| crystal | case | functional | remark | result |
|---|---|---|---|---|
| bare Ru(0001) surface | reaction C8H20NSi* → CH2* + C7H18NSi* at a full inhibitor layer of butyl(dimethylamino)dimethylsilane (bound by SiMe2(nBu)(NMe2) → SiC8H20N* + ½ H2; 1.9 per nm²), in-plane cell area 1.57 nm² | transition-state theory on r2SCAN+rVV10 | this method missed its lab check on layers' densities and losses; with estimated vibrations | Ea(forward, 250 °C) in the Arrhenius rate law 0.25 eV; log10 of the forward-reaction A-factor (in 1/s) at 250 °C 12.7; log10 of the forward rate coefficient in s⁻¹ at 250 °C 10.2; log10(r_fwd / s⁻¹) per site at 250 °C, reverse reaction neglected 10.2 |
| amorphous Al₂O₃ surface with an OH density of 7.2 nm⁻² and chemisorbed O-Mo(PhEt)(PhEt·H)* formed when Mo(PhEt)2 reacts at O-H* with H transferred to one ethylbenzene ligand | reaction Mo(PhEt)(PhEt·H)* + H2 → MoH(PhEt)* + PhEt·H2, in-plane cell area 2.22 nm² | r2SCAN+rVV10 | one patch of a glass that a learned potential made; the slab has a lower form | newly formed Mo-H bond length in the product 1.70 angstrom |
| disordered RuO2 layer on Ru(0001), with 3.8 OH per nm² (a model of ruthenium's native oxide), carrying the product of O-H* + RuO4 → O-RuO3(OH)* | reaction RuO3(OH)* + H2 → RuHO2(OH)2*, in-plane cell area 1.57 nm² | r2SCAN+rVV10 | not checked against measurements; its electronic state is in doubt; one patch of a glass that a learned potential made; the reference surface relaxed to a lower form; the surface rearranged as it relaxed | reaction energy with the products still adsorbed, referenced to the separated reactants -0.43 eV |
| bare (100) face of TiN | reaction Mo(CO)6 → Mo(CO)5* + CO* at a full inhibitor layer of aniline (bound by aniline → C6H6N* + ½ H2; 4.5 per nm²), at a gas pressure of 10 Pa, in a 1.78 nm² simulation cell | transition-state theory on r2SCAN+rVV10 | not checked against measurements; from a constrained structure, not a true saddle; the inhibitors move aside, over an unknown barrier; with estimated vibrations | Arrhenius activation energy referenced to the adsorbed state at 250 °C 4.01 eV; log10 of the pre-exponential factor for the reaction from the adsorbed state in s⁻¹ at 250 °C 10.6; log10 of the rate constant from the adsorbed state in s⁻¹ at 250 °C -28.1; log10 of the reactive sticking probability at 250 °C -42.5 |
| native oxide of molybdenum, modeled as amorphous MoO₃ with 4.1 OH per nm² | reaction O-H* + HfCl4 → O-HfCl3* + HCl at a full inhibitor layer of ethanol (bound by EtOH + OH* → C2H5O* + H2O; 3.4 per nm²), in-plane cell area 1.46 nm² | rev-vdW-DF2//r2SCAN+rVV10 | not checked against measurements; from a constrained structure, not a true saddle; one patch of a glass that a learned potential made | TS energy relative to separated reactants -0.45 eV; barrier height measured from the adsorbed state 0.99 eV; inhibitor-induced shift in transition-state energy (inhibited minus uninhibited surface, each at its best site) 0.04 eV |
| bare Cu(111) | reaction Ru(EtCp)2 → C14H17Ru* + H* (by C-H scission; Ru(EtCp)2 = bis(ethylcyclopentadienyl)ruthenium) at a full inhibitor layer of 1,2,4-triazole (bound by triazole → C2H2N3* + ½ H2; 5.4 per nm²), less one molecule per cell,, 1.48 nm² cell | optB88-vdW//r2SCAN+rVV10 | not checked against measurements; an unconfirmed saddle; the inhibitors move aside, over an unknown barrier | TS energy relative to separated reactants 1.39 eV; barrier height measured from the adsorbed state 2.33 eV; inhibitor-induced shift in transition-state energy (inhibited minus uninhibited surface, each at its best site) 1.22 eV |
| a-SiO₂ with a surface OH coverage of 4.1 per nm² | dicobalt hexacarbonyl tert-butylacetylene adsorbed on a full inhibitor layer of (dimethylamino)trimethylsilane (bound by SiMe3(NMe2) + H* → SiC3H9* + C2H7N; 2.8 per nm²), in-plane cell area 1.45 nm² | r2SCAN+rVV10 | one patch of a glass that a learned potential made; the slab has a lower form | shortest oxygen–hydrogen distance, from the molecule to an inhibitor 2.50 angstrom; z(Co, precursor) − z(top heavy atom, undisturbed layer) 1.9 angstrom; net charge of the adsorbed molecule by Bader charge analysis -0.02 e |
| bare Mo(110) surface | bis(cyclopentadienyl)dihydridomolybdenum adsorbed on a full inhibitor layer of acetic acid (bound by AcOH → C2H3O* + O* + ½ H2; 3.9 per nm²), in-plane cell area 1.54 nm² | r2SCAN+rVV10 | - | minimum interatomic distance between H of the adsorbed molecule and Mo of the substrate surface 3.18 angstrom; z(Mo, precursor) − z(top heavy atom, undisturbed layer) 2.4 angstrom; net charge of the adsorbed molecule by Bader charge analysis 0.10 e |
| β-Si₃N₄(0001) with Si-H and NH surface densities of 6.0 and 6.0 nm⁻² | reaction Si-H* + RuCp2 → Si-Ru(C5H5)* + CpH (RuCp2 = bis(cyclopentadienyl)ruthenium), in-plane cell area 1.50 nm² | HSE06-D3(BJ)//r2SCAN+rVV10 | not checked against measurements | reaction energy with the products still adsorbed, referenced to the separated reactants 1.40 eV; overall reaction energy, separated reactants to separated products 1.86 eV; reaction energy for desorption of the gaseous product 0.46 eV |
| amorphous WO3 with 4.1 OH per nm² (a model of tungsten's native oxide), carrying the product of Ru(PhEt)(Et-chd) → Ru(PhEt)* + Et-chd | reaction Ru(PhEt)* + H2 → Ru(H2)* + PhEt, 1.46 nm² cell | optB88-vdW//r2SCAN+rVV10 | not checked against measurements; its electronic state is in doubt; one patch of a glass that a learned potential made; the precursor's own reaction is doubtful | overall reaction energy, separated reactants to separated products 2.21 eV |
| amorphous HfO2 with 6.7 OH per nm² | reaction O-[C3H9Si]* + ZrCl4 → O-ZrCl3* + [C3H9Si]Cl at a full inhibitor layer of (dimethylamino)trimethylsilane (bound by SiMe3(NMe2) + H* → SiC3H9* + C2H7N; 2.5 per nm²), less one molecule per cell,, 1.19 nm² cell, gas at 10 Pa | transition-state theory on HSE06-D3(BJ)//r2SCAN+rVV10 | not checked against measurements; one patch of a glass that a learned potential made; with estimated vibrations | log10(net TOF / s⁻¹) at 150 °C, without competing reactions -15.0; log10(net TOF / s⁻¹) at 250 °C, without competing reactions -9.7; log10(net TOF / s⁻¹) at 350 °C, without competing reactions -6.0 |
| bare C54-TiSi2(001) | H2O adsorbed on a full inhibitor layer of trimethoxy(propyl)silane (bound by Si(nPr)(OMe)3 → SiC5H13O2* + CH3O*; 1.3 per nm²), 1.57 nm² cell | RPBE//r2SCAN+rVV10 | r2SCAN+rVV10 missed its lab check on layers' densities and losses; the slab has a lower form | molecular adsorption energy (negative if bound) -0.56 eV |
| Si(100)-(2×1), with one H on each dimer atom | reaction Si-H* + Ru(tmm)(CO)3 → Si-Ru(CO)3(tmm·H)* (Ru(tmm)(CO)3 = tricarbonyl(trimethylenemethane)ruthenium), 1.18 nm² cell, gas at 10 Pa | transition-state theory on rev-vdW-DF2//r2SCAN+rVV10 | this method missed its lab check on sticking probabilities; from a constrained structure, not a true saddle; with estimated vibrations | log10(k_−1/s⁻¹) for the reverse step at 250 °C -8.7; log10 of the reactive sticking probability at 250 °C -14.9 |
| W(110), with half a layer of O in threefold hollows (2×1) | reaction RuCp2 → Ru(C5H5)* + C5H5* (RuCp2 = bis(cyclopentadienyl)ruthenium), 1.13 nm² cell, gas at 10 Pa | transition-state theory on rev-vdW-DF2//r2SCAN+rVV10 | this method missed its lab check on sticking probabilities; a lower path may exist; the saddle may be that of another motion; with estimated vibrations | log10 of the rate constant from the adsorbed state in s⁻¹ at 250 °C -2.6 |
| NiSi(010) (bare, space group Pnma, shortest axis b) | reaction Hf(NMe2)4 → Hf(NMe2)3* + NMe2* (Hf(NMe2)4 = tetrakis(dimethylamido)hafnium) at a full inhibitor layer of aniline (bound by aniline → C6H6N* + H*; 2.7 per nm²), less one molecule per cell,, in-plane cell area 1.13 nm² | r2SCAN+rVV10 | an unconfirmed saddle; the slab has a lower form | qB(reacting Hf, TS) from Bader charge analysis 2.38 e; qB(reacting N, TS) from Bader charge analysis -1.23 e |
| bare cubic TaN(100), distorted | reaction hexyne → C6H9* + H* (by C-H scission, with the H going to the surface's N; hexyne = 3-hexyne), 1.54 nm² cell, gas at 10 Pa | transition-state theory on r2SCAN+rVV10 | this method missed its lab check on sticking probabilities; a structure isn't fully relaxed; the ideal slab's distortion is peculiar to this cell; with estimated vibrations | log10 of the pre-exponential factor for the reaction from the adsorbed state in s⁻¹ at 250 °C 11.9; log10 of the rate constant from the adsorbed state in s⁻¹ at 250 °C -0.5 |
| bare Ir(111) surface | inhibitor layer of butanethiol (bound by BuSH → C4H9S* + ½ H2), in-plane cell area 1.59 nm² | r2SCAN+rVV10 | this method missed its lab check on layers' densities and losses | coverage-dependent reaction energy per added molecule (0 to 0.6 molecules per nm²) -2.40 eV |
| (0001) surface of wurtzite CoO bearing 5.7 bridging OH groups per square nanometre, representing cobalt native oxide | reaction O-H* + Ru(tmm)(CO)3 → O-Ru(CO)3(tmm·H)* (Ru(tmm)(CO)3 = tricarbonyl(trimethylenemethane)ruthenium) at a full inhibitor layer of butanethiol (bound by BuSH + OH* → C4H9S* + H2O; 5.7 per nm²), less one molecule per cell,, in-plane cell area 1.40 nm² | optB88-vdW//r2SCAN+rVV10 | not checked against measurements; other bonds change too; this method nearly closes the oxide's gap | reaction energy with the products still adsorbed, referenced to the separated reactants 1.02 eV |
| GaN(0001) with three OH and one H₂O per four surface Ga atoms | reaction O-H* + HfCl4 → O-HfCl3* + HCl, at a gas pressure of 10 Pa, in a 1.05 nm² simulation cell | transition-state theory on optB88-vdW//r2SCAN+rVV10 | not checked against measurements; other bonds change too; the polar slab has an unscreened field; the slab has a lower form | Arrhenius activation energy for product desorption into the gas phase at 250 °C 0.31 eV; log10 of the first-order rate constant for desorption of the gaseous product in s⁻¹ at 250 °C 11.5 |